First-principles data

crystal & symmetry & functional & result \\
\hline
SrHgNpBr6 & P312, trigonal & r2SCAN+rVV10 & Hg 5d orbital occupancy per atom 10; centre of gravity of the occupied Hg 5d states with respect to the top of the valence band -4.53 eV; Np 6d orbital occupancy per atom 2.1; Np 5f orbital occupancy per atom 3.9; centre of gravity of the occupied Np 5f states with respect to the top of the valence band -1.74 eV; Br 4p orbital occupancy per atom 5.4 \\
LaYPd4In2 & P-6m2, hexagonal & DFT (r2SCAN) & Pd 4d orbital occupancy per atom 9.3; Pd 4d-band center vs. EF (occupied states) -3.17 eV; In 5s orbital occupancy per atom 1.2; In 5s-band center vs. EF (occupied states) -5.99 eV; In 5p orbital occupancy per atom 2.1; In 5p-band center vs. EF (occupied states) -2.67 eV \\
Mn(CO3)(SO4) & P21/m, monoclinic & r2SCAN+U+rVV10 & Mn 3d orbital occupancy per atom 4.8; centre of gravity of the occupied Mn 3d states with respect to the top of the valence band -4.34 eV; C 2p orbital occupancy per atom 1.4; centre of gravity of the occupied C 2p states with respect to the top of the valence band -5.21 eV; S 3p orbital occupancy per atom 1.2; centre of gravity of the occupied S 3p states with respect to the top of the valence band -7.42 eV \\
Ti4CuZnC2 & P-6m2, hexagonal & DFT (r2SCAN) & C 2p orbital occupancy per atom 3.4; C 2p-band center vs. EF (occupied states) -3.45 eV \\
V2Pt9Ga & P4/mmm & DFT (r2SCAN) & V 3d orbital occupancy per atom 3.7; V 3d-band center vs. EF (occupied states) -2.46 eV; Pt 5d orbital occupancy per atom 8.9; Pt 5d-band center vs. EF (occupied states) -3.83 eV; Ga 4s orbital occupancy per atom 1.3; Ga 4s-band center vs. EF (occupied states) -7.12 eV \\
TlGeAsO4 & P21/m, monoclinic & r2SCAN+rVV10 & O 2p orbital occupancy per atom 4.9; centre of gravity of the occupied O 2p states with respect to the top of the valence band -3.15 eV \\
BiInSn2Te4 & I-4m2 & r2SCAN+rVV10 & In 5p orbital occupancy per atom 1.5; Sn 5s orbital occupancy per atom 1.9; Sn 5s-band center vs. EF (occupied states) -6.51 eV; Sn 5p orbital occupancy per atom 2.0; Te 5s orbital occupancy per atom 1.8; Te 5s-band center vs. EF (occupied states) -11.57 eV \\
Ta6Fe5Ru & Cmmm, orthorhombic & DFT (r2SCAN) & Ta 5d orbital occupancy per atom 4.0; Ta 5d-band center vs. EF (occupied states) -2.86 eV; Fe 3d orbital occupancy per atom 6.8; Fe 3d-band center vs. EF (occupied states) -2.19 eV; Ru 4d orbital occupancy per atom 7.3; Ru 4d-band center vs. EF (occupied states) -3.53 eV \\
Cr4O2SeS & Pm, monoclinic & DFT (r2SCAN) & S 3p orbital occupancy per atom 4.9; centre of gravity of the occupied S 3p states with respect to the top of the valence band -4.40 eV \\
Ag2PtIn & P4/mmm & DFT (r2SCAN) & In 5p orbital occupancy per atom 2.3; In 5p-band center vs. EF (occupied states) -4.05 eV \\
GeSeBr & C2/m, monoclinic & r2SCAN+rVV10 & Ge 4s orbital occupancy per atom 1.3; centre of gravity of the occupied Ge 4s states with respect to the top of the valence band -9.43 eV; Ge 4p orbital occupancy per atom 2.3; Se 4p orbital occupancy per atom 4.3; centre of gravity of the occupied Se 4p states with respect to the top of the valence band -2.39 eV; Br 4p orbital occupancy per atom 5.2 \\
K3TlIn2Cl6 & C2/m, monoclinic & r2SCAN+rVV10 & K 3p orbital occupancy per atom 6.0; centre of gravity of the occupied K 3p states with respect to the top of the valence band -12.38 eV; Tl 6s orbital occupancy per atom 1.9; centre of gravity of the occupied Tl 6s states with respect to the top of the valence band -3.57 eV; Tl 6p orbital occupancy per atom 0.8; In 5s orbital occupancy per atom 1.9 \\
La3IrS2 & I4/mmm, tetragonal & r2SCAN+rVV10 & La 5d orbital occupancy per atom 2.0; La 5d-band center vs. EF (occupied states) -3.27 eV; La 4f orbital occupancy per atom 0.2; La 4f-band center vs. EF (occupied states) -2.64 eV; Ir 5d orbital occupancy per atom 8.0; Ir 5d-band center vs. EF (occupied states) -2.73 eV \\
ZrRu4Zn2Ge & P4/mmm, tetragonal & DFT (r2SCAN) & Zr 4d orbital occupancy per atom 3.0; Zr 4d-band center vs. EF (occupied states) -2.50 eV; Ru 4d orbital occupancy per atom 7.6; Ru 4d-band center vs. EF (occupied states) -2.07 eV; Zn 3d orbital occupancy per atom 9.9; Zn 3d-band center vs. EF (occupied states) -6.95 eV \\
Zr5NiAs3 & P63/mcm, hexagonal & DFT (r2SCAN) & As 4p orbital occupancy per atom 3.7; As 4p-band center vs. EF (occupied states) -3.99 eV \\
Pt5InBi & P4/mmm, tetragonal & DFT (r2SCAN) & Pt 5d orbital occupancy per atom 9.0; Pt 5d-band center vs. EF (occupied states) -3.22 eV; In 5s orbital occupancy per atom 1.1; In 5s-band center vs. EF (occupied states) -7.04 eV; In 5p orbital occupancy per atom 2.1; In 5p-band center vs. EF (occupied states) -4.91 eV \\
Rb2LiGaSb2 & Ibam & r2SCAN+rVV10 & Rb 4p orbital occupancy per atom 6.0; centre of gravity of the occupied Rb 4p states with respect to the top of the valence band -12.12 eV; Ga 4s orbital occupancy per atom 1.2; centre of gravity of the occupied Ga 4s states with respect to the top of the valence band -6.40 eV; Ga 4p orbital occupancy per atom 2.0; Sb 5s orbital occupancy per atom 1.6 \\
Cs2KNiBr6 & P-3m1 & r2SCAN+U+rVV10 & Br 4p orbital occupancy per atom 5.6; Br 4p-band center vs. EF (occupied states) -1.39 eV \\
BaCrWO6 & C2, monoclinic & r2SCAN+U & O 2p orbital occupancy per atom 4.9; centre of gravity of the occupied O 2p states with respect to the top of the valence band -2.96 eV \\
NaCmMo2O8 & I-4, tetragonal & DFT (r2SCAN) & O 2p orbital occupancy per atom 4.8; centre of gravity of the occupied O 2p states with respect to the top of the valence band -2.52 eV \\
FeSbO2Cl & P1, triclinic & r2SCAN+U+rVV10 & Fe 3d orbital occupancy per atom 6.2; centre of gravity of the occupied Fe 3d states with respect to the top of the valence band -3.76 eV; Sb 5s orbital occupancy per atom 1.6; centre of gravity of the occupied Sb 5s states with respect to the top of the valence band -6.95 eV; Sb 5p orbital occupancy per atom 1.5; centre of gravity of the occupied Sb 5p states with respect to the top of the valence band -4.48 eV \\
C7H14CdN2O11P2 & P-1 & r2SCAN+rVV10 & N 2p orbital occupancy per atom 3.4; centre of gravity of the occupied N 2p states with respect to the top of the valence band -5.88 eV; H 1s orbital occupancy per atom 0.5; centre of gravity of the occupied H 1s states with respect to the top of the valence band -7.07 eV; Cd 4d orbital occupancy per atom 10; centre of gravity of the occupied Cd 4d states with respect to the top of the valence band -6.39 eV \\
MnPd8Au2 & C2/m, monoclinic & DFT (r2SCAN) & Mn 3d orbital occupancy per atom 5.4; Mn 3d-band center vs. EF (occupied states) -2.76 eV; Pd 4d orbital occupancy per atom 9.3; Pd 4d-band center vs. EF (occupied states) -2.40 eV; Au 5d orbital occupancy per atom 9.7; Au 5d-band center vs. EF (occupied states) -4.03 eV \\
CuF2 & P42/mnm & r2SCAN+U & Cu 3d orbital occupancy per atom 9.1; centre of gravity of the occupied Cu 3d states with respect to the top of the valence band -3.04 eV; F 2p orbital occupancy per atom 5.7; centre of gravity of the occupied F 2p states with respect to the top of the valence band -3.35 eV \\
Cd3AsCl3 & Pnma, orthorhombic & r2SCAN+rVV10 & Cl 3p orbital occupancy per atom 5.7; centre of gravity of the occupied Cl 3p states with respect to the top of the valence band -2.85 eV \\
Tl2Au2P2Se6 & C2/m, monoclinic & r2SCAN+rVV10 & Tl 6s orbital occupancy per atom 2.0; centre of gravity of the occupied Tl 6s states with respect to the top of the valence band -4.41 eV; Tl 6p orbital occupancy per atom 1.0; Au 5d orbital occupancy per atom 9.6; centre of gravity of the occupied Au 5d states with respect to the top of the valence band -3.44 eV; P 3p orbital occupancy per atom 3.0 \\
CaRh6Sb3As & P-6m2, hexagonal & DFT (r2SCAN) & As 4s orbital occupancy per atom 1.6; As 4s-band center vs. EF (occupied states) -12.66 eV; As 4p orbital occupancy per atom 3.3; As 4p-band center vs. EF (occupied states) -5.44 eV \\
ThMgIr2H6 & R-3m, rhombohedral & DFT (r2SCAN) & Th 6d orbital occupancy per atom 2.5; centre of gravity of the occupied Th 6d states with respect to the top of the valence band -4.37 eV; Th 5f orbital occupancy per atom 0.7; centre of gravity of the occupied Th 5f states with respect to the top of the valence band -2.62 eV; Ir 5d orbital occupancy per atom 8.1; centre of gravity of the occupied Ir 5d states with respect to the top of the valence band -3.13 eV \\
LaCrGe3 & P63/mmc & DFT (r2SCAN) & Ge 4s orbital occupancy per atom 1.3; Ge 4s-band center vs. EF (occupied states) -9.06 eV; Ge 4p orbital occupancy per atom 2.7; Ge 4p-band center vs. EF (occupied states) -3.36 eV \\
Gd2CoSi2 & C2/m & DFT (r2SCAN) & Gd 5d orbital occupancy per atom 2.3; Gd 5d-band center vs. EF (occupied states) -2.21 eV; Gd 4f orbital occupancy per atom 7.0; Gd 4f-band center vs. EF (occupied states) -4.84 eV; Co 3d orbital occupancy per atom 7.9; Co 3d-band center vs. EF (occupied states) -1.93 eV \\
FePd3Zn2 & P4/mmm, tetragonal & DFT (r2SCAN) & Fe 3d orbital occupancy per atom 6.5; Fe 3d-band center vs. EF (occupied states) -3.48 eV; Pd 4d orbital occupancy per atom 9.5; Pd 4d-band center vs. EF (occupied states) -3.37 eV; Zn 3d orbital occupancy per atom 10; Zn 3d-band center vs. EF (occupied states) -7.47 eV \\
GaZrMoO6 & P42nm & r2SCAN+U & Ga 4s orbital occupancy per atom 0.5; centre of gravity of the occupied Ga 4s states with respect to the top of the valence band -6.45 eV; Ga 4p orbital occupancy per atom 0.7; centre of gravity of the occupied Ga 4p states with respect to the top of the valence band -4.65 eV; Zr 4d orbital occupancy per atom 1.7; centre of gravity of the occupied Zr 4d states with respect to the top of the valence band -3.96 eV \\